| Formula | Case | Method | Remark | Result |
|---|---|---|---|---|
| threefold-coordinated Ge with a dangling bond, bonded to two Ge and one Si, near the interface of SiO2 on strain-relaxed Si0.25Ge0.75(001) | 0.5 Å into the Si0.25Ge0.75 from interface 2, total charge 0, reaction: Ge• + NH3 → Ge-NH2 + H | r2SCAN | one path at one site in one model; the bonds that change differ from those named; the released atom ends up bonded, not free; the reactants have a lower arrangement; only H's modes are counted; not checked against measurements | zero-point vibrational energy (ZPVE) correction to the forward barrier height, with H -0.208 eV; zero-point energy correction to the forward activation energy, with deuterium -0.147 eV; zero-point contribution to the barrier of the back reaction with hydrogen -0.080 eV; ZPVE correction to the reverse reaction barrier with D -0.056 eV; ZPE correction to the reaction energy (H) -0.128 eV; difference in zero-point energy between products and reactants, with deuterium -0.091 eV |
| SiO2 on pseudomorphic Si0.5Ge0.5(001) with the in-plane lattice constant of Si | Si dangling bond (backed by two Si and one Ge, a centre of the Pb family) near the interface, 0.9 Å into the Si0.5Ge0.5 from interface 1, total charge 0, reaction: Si• + H2O → Si-OH + H | r2SCAN | one path at one site in one model; the bonds that change differ from those named; the released atom ends up bonded, not free; may include a change elsewhere in the stack; the reactants have a lower arrangement; only H's modes are counted; not checked against measurements | zero-point vibrational energy (ZPVE) correction to the forward barrier height, with H -0.189 eV; zero-point energy correction to the forward activation energy, with deuterium -0.134 eV; zero-point contribution to the barrier of the back reaction with hydrogen -0.091 eV; ZPVE correction to the reverse reaction barrier with D -0.065 eV; ZPE correction to the reaction energy (H) -0.098 eV; difference in zero-point energy between products and reactants, with deuterium -0.069 eV |
| Si dangling bond back-bonded to one Ge, one O and one Si near the interface of HfO2/SiO2 on Si0.5Ge0.5(001) pseudomorphically strained to Si | 0.7 Å into the Si0.5Ge0.5 from interface 1, the upper (001) face of Si0.5Ge0.5 against SiO2, total charge +1, reaction: Si-H + H on an anion → bare Si + H2 | r2SCAN | one path at one site in one model; only H's modes are counted, with one too many at the saddle; the same calculation in HSE06 missed its lab check | zero-point vibrational energy (ZPVE) correction to the forward barrier height, with H -0.098 eV; zero-point energy correction to the forward activation energy, with deuterium -0.069 eV; zero-point contribution to the barrier of the back reaction with hydrogen 0.063 eV; ZPVE correction to the reverse reaction barrier with D 0.044 eV; ZPE correction to the reaction energy (H) -0.161 eV; difference in zero-point energy between products and reactants, with deuterium -0.114 eV |
| regular O site near the interface between amorphous InGaZnO4 and amorphous SiO2 on top of it, model 2 | 2.9 Å into the amorphous SiO2 from interface 1, total charge +1, reaction: O-H → H on another O, sought towards the channel's middle | r2SCAN | one path at one site in one model; only one step of a longer route, starting from an intermediate; only H's modes are counted; not checked against measurements | zero-point vibrational energy (ZPVE) correction to the forward barrier height, with H -0.133 eV; zero-point energy correction to the forward activation energy, with deuterium -0.094 eV; zero-point contribution to the barrier of the back reaction with hydrogen -0.128 eV; ZPVE correction to the reverse reaction barrier with D -0.090 eV; ZPE correction to the reaction energy (H) -0.005 eV; difference in zero-point energy between products and reactants, with deuterium -0.004 eV |
| regular O atom near the interface of nitrided SiO2 on the polar faces of 4H-SiC | 1.5 Å into the amorphous SiO2 from interface 2, the C face, (000-1), of 4H-SiC against nitrided SiO2, total charge +1, reaction: H in a bond of the channel → H on the interface's O | r2SCAN | one path at one site in one model; only H's modes are counted; not checked against measurements | zero-point vibrational energy (ZPVE) correction to the forward barrier height, with H -0.129 eV; zero-point energy correction to the forward activation energy, with deuterium -0.091 eV; zero-point contribution to the barrier of the back reaction with hydrogen -0.144 eV; ZPVE correction to the reverse reaction barrier with D -0.102 eV; ZPE correction to the reaction energy (H) 0.015 eV; difference in zero-point energy between products and reactants, with deuterium 0.011 eV |
| an As dangling bond (backed by two Ga and one In) near the interface of Al2O3 on In0.5Ga0.5As(110) | 1.1 Å into the In0.5Ga0.5As from interface 2, the lower (110) face of In0.5Ga0.5As against Al2O3, total charge 0, reaction: As-H + H2O → As-OH + H2 | r2SCAN | one path at one site in one model; an end point may not be fully relaxed; more than one step, with one saddle converged; the path dips below its start; r2SCAN's zero-point terms may not suit the hybrids; only H's modes are counted; not checked against measurements | zero-point vibrational energy (ZPVE) correction to the forward barrier height, with H -0.154 eV; zero-point energy correction to the forward activation energy, with deuterium -0.109 eV; zero-point contribution to the barrier of the back reaction with hydrogen -0.005 eV; ZPVE correction to the reverse reaction barrier with D -0.003 eV; ZPE correction to the reaction energy (H) -0.149 eV; difference in zero-point energy between products and reactants, with deuterium -0.105 eV |
| the reaction MoO2Br2* → MoOBr2* + O* on Mo(110) precovered with 23.2 B per nm² | 1.12 nm² cell | rev-vdW-DF2 | - | zero-point energy correction to the forward activation energy -0.01 eV |
| Si₂Ge≡Si• centre near the interface of SiO2 on Si0.75Ge0.25(110) pseudomorphically strained to Si | 0.8 Å into the Si0.75Ge0.25 from interface 2, total charge 0, reaction: Si• + H2O → Si-OH + H | r2SCAN | one path at one site in one model; the bonds that change differ from those named; the released atom ends up bonded, not free; only H's modes are counted; not checked against measurements | zero-point vibrational energy (ZPVE) correction to the forward barrier height, with H -0.187 eV; zero-point energy correction to the forward activation energy, with deuterium -0.132 eV; zero-point contribution to the barrier of the back reaction with hydrogen -0.067 eV; ZPVE correction to the reverse reaction barrier with D -0.047 eV; ZPE correction to the reaction energy (H) -0.120 eV; difference in zero-point energy between products and reactants, with deuterium -0.085 eV |
| In dangling bond (back-bonded to two P and one O) near the Al2O3/In-terminated InP(001) interface | 0.4 Å into the InP from interface 2, the lower cation-terminated (001) face of InP against Al2O3, total charge +1, reaction: In-H + H in a bond of the channel → bare In + H2 | r2SCAN | one path at one site in one model; the bonds that change differ from those named; the reactants have a lower arrangement; only H's modes are counted; not checked against measurements | zero-point vibrational energy (ZPVE) correction to the forward barrier height, with H -0.110 eV; zero-point energy correction to the forward activation energy, with deuterium -0.078 eV; zero-point contribution to the barrier of the back reaction with hydrogen -0.115 eV; ZPVE correction to the reverse reaction barrier with D -0.082 eV; ZPE correction to the reaction energy (H) 0.005 eV; difference in zero-point energy between products and reactants, with deuterium 0.004 eV |
| dangling bond on a Si atom with two Si-Ge bonds and one Si-Si bond near the interface of a HfO2/SiO2 gate stack on Si0.75Ge0.25(001) pseudomorphically strained to Si | 0.6 Å into the Si0.75Ge0.25 from interface 4, the lower (001) face of Si0.75Ge0.25 against SiO2, total charge +1, reaction: Si-H → bare Si + H on a nearby anion | r2SCAN | one path at one site in one model; the products have a lower arrangement; only H's modes are counted; the same calculation in HSE06 missed its lab check | zero-point vibrational energy (ZPVE) correction to the forward barrier height, with H 0.063 eV; zero-point energy correction to the forward activation energy, with deuterium 0.045 eV; zero-point contribution to the barrier of the back reaction with hydrogen -0.031 eV; ZPVE correction to the reverse reaction barrier with D -0.022 eV; ZPE correction to the reaction energy (H) 0.094 eV; difference in zero-point energy between products and reactants, with deuterium 0.066 eV |
| an N vacancy near the interface of Si3N4 on the polar faces of Al0.25Ga0.75N | 5.3 Å into the amorphous Si3N4 from interface 2, the N face, (000-1), of Al0.25Ga0.75N against Si3N4, total charge +2, reaction: H in the N vacancy → the vacancy + H on a nearby anion | r2SCAN | one path at one site in one model; a route with other bond changes is lower; the products have a lower arrangement; only H's modes are counted; not checked against measurements | zero-point vibrational energy (ZPVE) correction to the forward barrier height, with H -0.075 eV; zero-point energy correction to the forward activation energy, with deuterium -0.053 eV; zero-point contribution to the barrier of the back reaction with hydrogen -0.179 eV; ZPVE correction to the reverse reaction barrier with D -0.127 eV; ZPE correction to the reaction energy (H) 0.105 eV; difference in zero-point energy between products and reactants, with deuterium 0.074 eV |
| near-interface Si dangling bond with three Si back-bonds at HfO2/Si(001) | 0.7 Å into the Si from interface 2, the lower (001) face of Si against HfO2, total charge 0, reaction: Si• + H2O → Si-OH + H | r2SCAN | one path at one site in one model; the bonds that change differ from those named; the released atom ends up bonded, not free; only one step of a longer route, starting from an intermediate; only H's modes are counted; not checked against measurements | zero-point vibrational energy (ZPVE) correction to the forward barrier height, with H -0.235 eV; zero-point energy correction to the forward activation energy, with deuterium -0.167 eV; zero-point contribution to the barrier of the back reaction with hydrogen -0.137 eV; ZPVE correction to the reverse reaction barrier with D -0.097 eV; ZPE correction to the reaction energy (H) -0.099 eV; difference in zero-point energy between products and reactants, with deuterium -0.070 eV |
| Si dangling bond back-bonded to two Si and one O near the Al2O3/Si(001) interface | 0.6 Å into the Si from interface 2, the lower (001) face of Si against Al2O3, total charge 0, reaction: Si-H + H2O → Si-OH + H2 | r2SCAN | one path at one site in one model; only H's modes are counted; not checked against measurements | zero-point vibrational energy (ZPVE) correction to the forward barrier height, with H -0.132 eV; zero-point energy correction to the forward activation energy, with deuterium -0.094 eV; zero-point contribution to the barrier of the back reaction with hydrogen 0.006 eV; ZPVE correction to the reverse reaction barrier with D 0.004 eV; ZPE correction to the reaction energy (H) -0.138 eV; difference in zero-point energy between products and reactants, with deuterium -0.098 eV |